Fe₄Ni₅Pt (P2/m, monoclinic), -4.5% biaxial strain parallel to (100) | LAK | calculated bandgap energy 0.00 eV
GeN₈PbSi₄ (F4̄3m, cubic) | PBEsol | calculated bandgap energy 1.89 eV
CuGa₆Pt (P6̄m2, hexagonal) | PBEsol | calculated bandgap energy 0.00 eV
Co₂PdRuSi₈ (Pmm2, orthorhombic) | r2SCAN | calculated bandgap energy 0.00 eV
InGaAlN3 (Imm2), +3.6% biaxial strain in the (001) plane | HSE06@PBE | calculated bandgap energy 2.25 eV
Ni2Al5 (I4/mmm) | r2SCAN+rVV10 | calculated bandgap energy 0.00 eV
O₅Pb₃Zr (I4/mcm, tetragonal), under 6 GPa pressure | PBE0@PBE | calculated bandgap energy 2.97 eV
MnSe (R3̄m, rhombohedral) | PBE0 | calculated bandgap energy 3.21 eV; vs experiment: MnSe (NaCl type, Fm-3m): band gap = 2.5 eV